## Ga4Sb3P [P-43m], -4.5% uniaxial strain along [111]
HISS results
remark: doubtful
calculated smallest direct gap: 0.934 eV

## Hg1 Mg3 O4 [Imm2]
HSE06 results
calculated smallest direct gap: 2.492 eV

## Ga2Sc2AlN5 [R3m]
evGW0@r2SCAN results
calculated smallest direct gap: 2.738 eV

## Tl2ThSnS4 [P2/m]
DSH results
calculated smallest direct gap: 1.940 eV

## In6P4SbAs [Cm], -1.5% biaxial strain in the (010) plane
HSE06 results
calculated smallest direct gap: 0.625 eV
energy relative to the unstrained cell: 4.872 meV/atom
mean in-plane stress, positive in tension: -1.903 GPa

## Al1 O4 Ta1 [F-43m]
r2SCAN+D3(BJ)-ATM results
calculated smallest direct gap: 5.534 eV

## K1 O2 Rb1 Tl2 [Cm], (010) in-plane biaxial strain of -0.8%
HSE06 results
calculated smallest direct gap: 2.572 eV

## Be1 Cd2 Te4 Zn1 [I-4]
HISS+SOC results
calculated smallest direct gap: 2.277 eV

## MgSiO3 ilmenite
M06 results
calculated smallest direct gap: 9.301 eV
observed: MgSiO3 (enstatite, Pbca): band gap 8.8 eV (300 K, normal-incidence specular reflectance)

## Si5 Sn1 [I-4m2], under 4.5 GPa
SCAN0 results
calculated smallest direct gap: 1.684 eV

## Be1 Cd1 Se2 [P-4m2]
WC results
calculated smallest direct gap: 1.452 eV

## Cd3 Pb1 Se2 Te2 [Amm2]
RS-DDH results
calculated smallest direct gap: 2.010 eV

## Al3 As1 P1 Sb1 [C222], uniaxial strain ∥ [010]: -2%
HLE17 results
calculated smallest direct gap: 1.881 eV

## Li1 Sb1 Sr1 [P63/mmc]
HSE06 results
calculated smallest direct gap: 1.805 eV
median energy of the optical transitions: 3.770 eV

## Cd1 K2 P2 Zn1 [P-6m2]
GGA-PBEsol results
calculated smallest direct gap: 0.217 eV

## ScAl3Si2O10 [Pnn2]
r2SCAN0 results
calculated smallest direct gap: 7.911 eV